Calculated properties

compound & symmetry & case & method & remark & result \\
\hline
Zn$_{2}$SO$_{4}$ & P2/c, no. 13 & (001) in-plane biaxial strain of +1.5%, no out-of-plane cell relaxation & MACE-MPA-0+D3(BJ) (machine-learned potential) & - & strain energy 1.649 meV per atom; average in-plane stress (tensile positive) 1.191 GPa \\
TiSi$_{2}$O$_{6}$ & C2, no. 5 & under uniaxial strain of -1% in the [010] direction & rigid-ion Morse (force field) & - & strain energy 0.266 meV per atom; uniaxial stress (+ tensile, − compressive) -0.587 GPa \\
anatase TiO$_{2}$ & - & -3% biaxial strain parallel to (001) & PBEsol & - & strain energy 17.52 meV per atom; average in-plane stress (tensile positive) -8.049 GPa \\
Si$_{3}$Ge$_{3}$N$_{8}$ & Pm, no. 6 & +0.75% biaxial strain parallel to (010) & PBEsol & doubtful & strain energy 1.596 meV per atom \\
lutetium aluminum oxide (LuAl$_{3}$O$_{6}$) & R3, no. 146 & uniaxial strain ∥ [1$\bar{1}$00]: +1.6%, transverse dimensions constant & PBE & - & strain energy 2.797 meV per atom; uniaxial stress (+ tensile, − compressive) 5.579 GPa \\
chromium titanium sulfide (Cr$_{2}$TiS$_{4}$) & C2/m, no. 12 & uniaxial strain ∥ [001]: +2%, transverse dimensions constant & SevenNet-0 (machine-learned potential) & - & strain energy 2.631 meV per atom; uniaxial stress (+ tensile, − compressive) 2.427 GPa \\
tantalum tungsten oxide (TaWO$_{5}$) & Amm2, no. 38 & +1.5% biaxial strain parallel to (100) & PET-OMAD-S (machine-learned potential) & - & strain energy 10.17 meV per atom; average in-plane stress (tensile positive) 7.697 GPa \\
polydymite (Ni$_{3}$S$_{4}$) & - & -2.4% biaxial strain parallel to (001) & SevenNet-l3i5 (machine-learned potential) & - & strain energy 8.896 meV per atom; average in-plane stress (tensile positive) -4.084 GPa \\
Ta$_{4}$SeTe & - & two-dimensional crystal, in-plane uniaxial ε = +0.75%, ⊥ shortest lattice translation & PBE & - & strain energy 0.387 meV per atom; uniaxial stress (tension positive) 1.031 N/m \\
SrHfO3 & Cmcm & -1% uniaxial strain along [100] & MACE-MPA-0 (machine-learned potential) & - & strain energy 1.138 meV per atom; uniaxial stress (+ tensile, − compressive) -2.646 GPa \\
BaSrHf2O6 & Fm-3m & +1% biaxial strain in the (111) plane, other dimensions held & PET-MAD-S 1.6 (machine-learned potential) & - & strain energy 3.410 meV per atom; average in-plane stress (tensile positive) 3.745 GPa \\
ScTeCl & - & two-dimensional crystal, +1% in-plane biaxial strain & PET-MAD-S 1.6 (machine-learned potential) & - & strain energy 1.392 meV per atom; mean in-plane 2D stress (positive = tensile) 0.485 N/m \\
Sc$_{2}$PCl$_{2}$I & - & two-dimensional crystal, -3% in-plane biaxial strain & PET-OMat-S (machine-learned potential) & - & strain energy 10.53 meV per atom; mean in-plane 2D stress (positive = tensile) -2.604 N/m \\
cubic perovskite TiBaO$_{3}$ & - & +1% biaxial strain parallel to (111) & MACE-MPA-0+D3(BJ) (machine-learned potential) & - & strain energy 3.070 meV per atom; average in-plane stress (tensile positive) 3.744 GPa \\
cadmium zinc sulfide (CdZn$_{3}$S$_{4}$) & P3m1, no. 156 & under uniaxial strain of +0.8% in the [0001] direction & MACE-MPA-0 (machine-learned potential) & - & strain energy 0.446 meV per atom; uniaxial stress (+ tensile, − compressive) 0.830 GPa \\
BN & Fmm2, no. 42 & +3% biaxial strain parallel to (010) & LDA & - & strain energy 50.65 meV per atom; average in-plane stress (tensile positive) 29.53 GPa \\
thallium bismuth selenide (TlBiSe$_{2}$) & R$\bar{3}$m, no. 166 & (0001) in-plane biaxial strain of +2%, no out-of-plane cell relaxation & revPBE & - & strain energy 5.901 meV per atom; average in-plane stress (tensile positive) 1.440 GPa \\
Ni$_{8}$GeSi$_{3}$ & Pm, no. 6 & uniaxial strain ∥ [001]: -3.6%, transverse dimensions constant & PET-OMAD-S (machine-learned potential) & - & strain energy 16.07 meV per atom; uniaxial stress (+ tensile, − compressive) -13.86 GPa \\
magnesium oxide (MgO) & - & -1.2% biaxial strain parallel to (111) & PBE & - & strain energy 3.621 meV per atom; average in-plane stress (tensile positive) -4.811 GPa \\
AuCu9Ga2 & P3m1 & -1.6% biaxial strain in the (0001) plane & PET-OMAD-S (machine-learned potential) & - & strain energy 4.888 meV per atom; average in-plane stress (tensile positive) -3.945 GPa \\
wurtzite CdSe & - & -1.6% biaxial strain parallel to (0001) & PET-MAD-S 1.6 (machine-learned potential) & - & strain energy 3.653 meV per atom; average in-plane stress (tensile positive) -1.280 GPa \\
AgAl intermetallic & P$\bar{6}$m2, no. 187 & +1% biaxial strain parallel to (0001) & EAM (force field) & doubtful: it relaxed to a cell whose proportions differ from the given one's by over 8% & strain energy 2.047 meV per atom; average in-plane stress (tensile positive) 1.876 GPa \\
tantalum niobium tungsten arsenide (TaNbW$_{2}$As$_{8}$) & Cm, no. 8 & (100) in-plane biaxial strain of -3%, no out-of-plane cell relaxation & PET-MAD-S 1.6 (machine-learned potential) & - & strain energy 28.46 meV per atom; average in-plane stress (tensile positive) -9.204 GPa \\
NiSb3 & Im-3 & -1.5% biaxial strain in the (110) plane & MACE-MPA-0 (machine-learned potential) & - & strain energy 4.846 meV per atom; average in-plane stress (tensile positive) -2.142 GPa \\
HfZr2NbO8 & Pmm2 & +3% uniaxial strain along [100] & PET-MAD-S 1.6 (machine-learned potential) & - & strain energy 7.947 meV per atom; uniaxial stress (+ tensile, − compressive) 7.510 GPa \\
magnesium zinc oxide (MgZn$_{3}$O$_{4}$) & P3m1, no. 156 & +1% biaxial strain parallel to (0001) & PET-OMat-S+D3(BJ) (machine-learned potential) & - & strain energy 1.502 meV per atom; average in-plane stress (tensile positive) 1.958 GPa \\
HfZr7N8 & C2/m & -1.5% biaxial strain in the (001) plane & MACE-MPA-0 (machine-learned potential) & - & strain energy 6.976 meV per atom; average in-plane stress (tensile positive) -6.220 GPa \\
Cd$_{4}$S$_{3}$Se & Amm2, no. 38 & uniaxial strain ∥ [010]: +3%, transverse dimensions constant & AM05 & - & strain energy 6.333 meV per atom; uniaxial stress (+ tensile, − compressive) 2.582 GPa \\
TiSiC$_{2}$ & P3m1, no. 156 & under uniaxial strain of -0.8% in the [1$\bar{1}$00] direction & PBE & - & strain energy 0.674 meV per atom; uniaxial stress (+ tensile, − compressive) -2.224 GPa \\
hafnium titanium oxide (HfTi$_{3}$O$_{8}$) & P2, no. 3 & +2.25% biaxial strain parallel to (001) & GFN1-xTB (tight binding) & - & strain energy 5.644 meV per atom; average in-plane stress (tensile positive) 3.962 GPa \\
tin silicide (SnSi$_{5}$) & P3m1, no. 156 & -2.4% biaxial strain parallel to (0001) & LDA & - & strain energy 15.39 meV per atom; average in-plane stress (tensile positive) -4.835 GPa \\
tungsten molybdenum telluride (WMoTe$_{4}$) & - & two-dimensional crystal, +1.6% in-plane biaxial strain & PBE & - & strain energy 5.372 meV per atom; mean in-plane 2D stress (positive = tensile) 1.549 N/m \\